1. L12 NbRu₃, r2SCAN lattice parameters and atomic positions: PBEsol + Boltzmann transport with a constant mean free path (remark: not checked against measurements) orbital magnetoresistance with the field perpendicular to the current (three-axis average, field × mean free path = 100 T nm) 1.0 %, orbital magnetoresistance with the field perpendicular to the current (three-axis average, field × mean free path = 1000 T nm) 21 %, three-axis-averaged longitudinal orbital magnetoresistance at Bλ = 100 T·nm 0.53 %, three-axis-averaged longitudinal orbital magnetoresistance at Bλ = 1000 T·nm 7.4 %
2. an O vacancy in amorphous In-Ga-Zn oxide (In:Ga:Zn = 1:3:6), 154-atom sample no. 2: DD-PBE0 + transition-state theory with r²SCAN prefactors (remark: a learned potential made the glass; not checked against measurements; corrected for the glass's own relaxation) lg(D / cm² s⁻¹) at 100 °C for q = +2 -26.2, lg(D / cm² s⁻¹) at 200 °C for q = +2 -20.6, lg(D / cm² s⁻¹) at 300 °C for q = +2 -17.1, lg(D / cm² s⁻¹) at 400 °C for q = +2 -14.6
3. SiGe (F-43m) with In replacing 1.56% of the Si atoms (3.7×10²⁰ cm⁻³), neutral dopants arranged periodically in an ordered alloy, fixed undoped r2SCAN cell, without spin-orbit interaction: TASK on r²SCAN geometries (remark: the same calculation in HSE06 missed its lab check) calculated ΔEg on doping (host-like band edges) -0.092 eV
4. zb-ZnO:Mg with Mg on 4.17% of cation sites, zero stress, one Zn₄₆Mg₂O₄₈ special quasirandom structure (SQS): HSE06 on r²SCAN+rVV10 geometries (remark: this method missed its lab check) calculated band gap Eg (counting any defect levels) 2.5 eV
5. Rh2Si (Pnma), (012) surface, outer planes as cut: Si/Si/Rh/Rh at depths of 0.0/0.2/0.4/0.5 Å, axes: 5.5 × 3.9 × 7.4 Å: optB88-vdW//rev-vdW-DF2 (remark: not checked against measurements) vacuum work function 5.0 eV
6. *SiF₃I → *SiF₃ + *I on CoSi₂(111) (Si-terminated): rev-vdW-DF2 (remark: not checked against measurements) ΔE of reaction with adsorbates at infinite separation -1.36 eV
7. initially clean NiO(100) with 2.9 nm⁻² of O replaced, each by 2 Cl, reaction O(surface) + Cl2(g) → 2 Cl(surface) + 1/2 O2(g), surface area of 1.38 nm² per cell: rev-vdW-DF2//r²SCAN+rVV10 (remark: not checked against measurements; a rebuilt layer, which a real surface needn't reach) average reaction energy from zero to this coverage -0.96 eV
8. *SiClCH₃ → *CH₃ + *SiCl on the Si-terminated (111) facet of NiSi₂: RPBE//rev-vdW-DF2 (remark: not checked against measurements) ΔE of reaction with adsorbates at infinite separation -0.15 eV
9. amorphous In-Ga oxide (In:Ga = 2:1): DFT (r2SCAN) (remark: a learned potential made the glass) population of 3-fold O sites as a share of all O 47 %, population of 4-fold O sites as a share of all O 53 %, population of 5-fold O sites as a share of all O 1 %
10. interstitial F in amorphous InGaZnO4 of low density (5.24 g/cm³), at a site where it rests at charge -1 as a fluoride ion, with F bonded to Zn at 2.21 Å, In at 2.22 Å, In at 2.63 Å, Fermi level at the conduction band minimum, against ½F2: HISS (remark: a learned potential made the glass; not checked against measurements; one site in one model) ΔEf (charge -1) -3.98 eV
11. *CH₃C(C)CH + *O → *CH₂C(C)CH + *OH on Ru(101̄5): r²SCAN+rVV10//rev-vdW-DF2 (remark: not checked against measurements) ΔE of reaction with adsorbates at infinite separation 0.63 eV
12. the gas-phase dissociative ionization e⁻ + V(O)Me3 → V(O)Me2⁺ + CH3 + 2 e⁻: B2GP-PLYP-D3(BJ)//ωB97X-D3(BJ) (remark: not checked against measurements) thermochemical reaction threshold ΔE(0 K) 10.42 eV
13. gas-phase dissociation PMe2(NHtBu)⁺ → PMe2⁺ + NHtBu: ωB97M-V//ωB97X-D3(BJ) (remark: not checked against measurements) energy change on dissociation at 0 K 3.83 eV
14. S solute at the fcc Rh Σ3 (111)[11̄0] STGB (coherent twin), substituted for Rh, areal solute concentration 5.33 atoms/nm²: PBEsol + Landauer transport (remark: the same calculation in r2SCAN missed its lab check on pure metals' clean boundaries; may not be converged) added area-specific resistance vs. the undoped boundary 0.384 fΩ m², areal resistance 0.462 fΩ m², average reflection probability R 50.5 %, G/A (Landauer) 1.092 ×10¹⁵ S/m²
15. IrCl(CO)* dissociation into IrCl* and CO* on Ir(111): rev-vdW-DF2 (remark: this method missed its lab check) activation energy from the adsorbed reactant 0.41 eV
16. Mo(acac)2(ad) → Mo(acac)(ad) + acac(ad) on the (110) face of molybdenum, acac: acetylacetonate: optB88-vdW//rev-vdW-DF2 (remark: this method puts whole depositions too far uphill) ΔE of reaction with adsorbates at infinite separation 0.12 eV
17. GaN (P6₃mc, No. 186), ordered alloy with Al on 1 of 4 Ga sites, hexagonal wurtzite, P3m1-symmetric Ga₃AlN₄ cell with no net charge, containing pure Al (0001) atomic layers: RPBE mean lattice parameter ⟨a⟩ (host-cell basis) 3.219 Å, c_avg (host-cell basis) 5.232 Å
18. non-crystalline Si₃N₄ with 4.3 surface NH₂ and 4.3 surface NH per square nanometer, reaction [CHO2]* + Hf(NMe2)4 → NMe2* + [CHO2]Hf(NMe2)3 (Hf(NMe2)4 = tetrakis(dimethylamido)hafnium) at a full inhibitor layer of HCOOH (bound by HCOOH + NH2* → CHO2* + NH3; 4.3 per nm²), A = 1.16 nm² per cell: rev-vdW-DF2//r²SCAN+rVV10 (remark: not checked against measurements; its edge-sharing tetrahedra may be unusually reactive; one patch of a glass that a learned potential made; other bonds change too; the slab has a lower form) ΔE_rxn (separated reactants → adsorbed products) -1.82 eV, reaction energy between isolated reactants and isolated products -0.46 eV
19. OH-terminated amorphous SiO₂ (4.1 OH nm⁻²), reaction O-H* + Ru(EtCp)(NC4H4) → O-Ru(EtCp)* + pyrrole (Ru(EtCp)(NC4H4) = (ethylcyclopentadienyl)(pyrrolyl)ruthenium) at a full inhibitor layer of acetic acid (bound by AcOH + OH* → C2H3O2* + H2O; 3.4 per nm²), A = 1.45 nm² per cell: rev-vdW-DF2//r²SCAN+rVV10 (remark: not checked against measurements; from a constrained structure, not a true saddle; one patch of a glass that a learned potential made; the slab has a lower form) ETS − E(separated reactants) 1.73 eV, ETS − EIS, with the adsorbed state as initial state (IS) 2.36 eV, inhibitor-induced shift in transition-state energy (inhibited minus uninhibited surface, each at its best site) 2.14 eV
20. rutile TiO2 with 2 Al for Ti and 1 O vacancy in 8 formula units, lowest arrangement found, (001) film at -1% biaxial strain, space group Cm, the ideal rutile cell's axes a ≤ b, single domain at 0 K and fixed strain: r²SCAN+rVV10 with PBEsol's Born charges and ε∞ (remark: this method missed its lab check; r2SCAN+rVV10 missed a lab check of how strain shifts anatase's soft mode; undoped rutile TiO2 comes out much too soft) out-of-plane induced polarization at 1 MV/cm (softer sense) 5.78 μC cm⁻², energy stored per unit volume at a through-thickness field of 1 MV/cm of the softer polarity 2.90 J/cm³
21. diamond-cubic Ge, substitutional Y impurity (YGe), 1E20 defects/cm3 of charge -1, Y relaxes away from the ideal site, phonon scattering by carriers not included: PBEsol (partly with r²SCAN force constants) + T-matrix and Boltzmann transport (remark: the same calculation in r2SCAN missed its lab check on dopants that give free carriers; from a small supercell, whose images affect the defect strongly; the host's gap nearly or wholly closes in this functional; rough, as an atom is too loosely held to be harmonic; rough, as it relaxed to another structure than r2SCAN's; that move may be an artifact of one k-point; rough, as its distortion may be an artifact of one k-point) lattice thermal conductivity at 300 K with a boundary scattering length of 20 nm 4.48 W/(m·K), lattice thermal conductivity at 300 K with a boundary scattering length of 100 nm 6.78 W/(m·K), lattice thermal conductivity at 300 K with a boundary scattering length of 1000 nm 8.97 W/(m·K)
22. the gas-phase oxidative addition IrCp(CO) + H2O → IrHCp(OH)(CO): transition-state theory with Eckart tunneling on CCSD(T)//ωB97X-D3(BJ) (remark: the same calculation in ωB97M-V missed its lab check on rates; needs a change of spin, so may be far slower; overstated, as the saddle lies below the reactants; may be far slower at low pressure; strong spin-orbit coupling is left out; its basis overbinds saddles with such heavy atoms, so the barrier is probably too low) log10 of the high-pressure-limit rate constant (cm³ molecule⁻¹ s⁻¹) for the singlet pathway at 100 °C -9.5, log10 of the high-pressure-limit rate constant (cm³ molecule⁻¹ s⁻¹) for the singlet pathway at 200 °C -10.2, log10 of the high-pressure-limit rate constant (cm³ molecule⁻¹ s⁻¹) for the singlet pathway at 300 °C -10.8, log10 of the high-pressure-limit rate constant (cm³ molecule⁻¹ s⁻¹) for the singlet pathway at 400 °C -11.2
23. η-MgZn2 (P63/mmc), r2SCAN structure: DFT (r2SCAN) ρλ along the a axis at constant λ 15.9 ×10⁻¹⁶ Ω m², ρλ along the c axis at constant λ 16.5 ×10⁻¹⁶ Ω m², resistivity times electron mean free path (same λ for all states, from the directional mean of the conductivity) 16.1 ×10⁻¹⁶ Ω m²
24. a-In–Ga–Zn–O with cation ratio In:Ga:Zn = 3:1:2, In atom (bonded to 5 O; to 6 O without the defect; 2.53 Å from the defect) at an O vacancy holding one H (charge +1; as H on metal; the missing O was bonded to 3 In and 1 Zn; nearest metals Zn at 2.0 Å, In at 2.2 Å, In at 2.5 Å, In at 2.5 Å and In at 3.6 Å): LAK on r²SCAN geometries (remark: such values missed their lab check, which had only other elements; a learned potential made the glass) ¹¹⁵In nuclear quadrupole coupling constant (C_Q) -227 MHz